Simulation summary

Calculations on Cr4GaTe4Se4 [F-43m] with PBEsol+DMFT yield a max. long-lived d moment (PM state) of 0.617 μB, a largest equal-time local magnetic moment of any d shell of 2.069 μB and a quasiparticle mass enhancement of 1.612.
Calculations on TcF6 [R-3] (at 2 GPa) with PBEsol+DMFT yield a max. long-lived d moment (PM state) of 0.864 μB and a largest equal-time local magnetic moment of any d shell of 1.651 μB.
With PBEsol+DMFT, we obtain for Ni8Al2P [Immm] a max. long-lived d moment (PM state) of 0.107 μB, a largest equal-time local magnetic moment of any d shell of 1.005 μB and a quasiparticle mass enhancement of 1.420.
Calculations on NdNiAl2 [Cmcm] (-1% uniaxial strain along [001]) with PBEsol+DMFT yield a max. long-lived d moment (PM state) of 0.032 μB, a largest equal-time local magnetic moment of any d shell of 0.979 μB and a quasiparticle mass enhancement of 1.041.
Calculations on Heusler Fe$_2$MnSi ((001) plane strained biaxially by +3%) with PBEsol+DMFT yield a max. long-lived d moment (PM state) of 2.665 μB and a largest equal-time local magnetic moment of any d shell of 3.016 μB.
With PBEsol+DMFT, we obtain for NiPtFeMn [Imm2] a max. long-lived d moment (PM state) of 3.188 μB and a largest equal-time local magnetic moment of any d shell of 3.448 μB.
With PBEsol+DMFT, we obtain for InMo$_3$O$_9$ [P6mm] a max. long-lived d moment (PM state) of 0.275 μB, a largest equal-time local magnetic moment of any d shell of 1.572 μB and a quasiparticle mass enhancement of 1.372.
Calculations on NiPt$_5$Mn$_4$ [P4/mmm] (pressure: 1.5 GPa) with PBEsol+DMFT yield a max. long-lived d moment (PM state) of 3.991 μB and a largest equal-time local magnetic moment of any d shell of 4.090 μB.
With PBEsol+DMFT, we obtain for SnCo$_2$Fe [P4/mmm] ((001) plane strained biaxially by +0.8%) a max. long-lived d moment (PM state) of 2.558 μB and a largest equal-time local magnetic moment of any d shell of 2.748 μB.
Calculations on high-temperature tetragonal NiLa$_2$O$_4$ (+4.5% [001] uniaxial strain) with PBEsol+DMFT (remark: not the ground state) yield a max. long-lived d moment (PM state) of 1.817 μB and a largest equal-time local magnetic moment of any d shell of 1.874 μB.
Calculations on VBaSbO$_6$ [P312] with PBEsol+DMFT yield a max. long-lived d moment (PM state) of 0.000 μB and a largest equal-time local magnetic moment of any d shell of 1.433 μB.
With PBEsol+DMFT, we obtain for Fe2PtAu3Ir2 [Pmmm] (+1.6% biaxial strain in the (010) plane) a max. long-lived d moment (PM state) of 2.786 μB and a largest equal-time local magnetic moment of any d shell of 2.946 μB.